First-principles data

At the r²SCAN level, Ta2RhIrSn2 (Pm) shows a formation enthalpy of -0.6 eV per atom.

At the r²SCAN level, Pd4Au3Ga2 (C2/m) shows a formation enthalpy of -0.4 eV per atom.

According to r²SCAN, TaNi3Al2 (P4/mmm) has a formation enthalpy of -0.5 eV per atom.

At the r²SCAN level, HfTaMn (I4mm) shows a formation enthalpy of 0.0 eV per atom.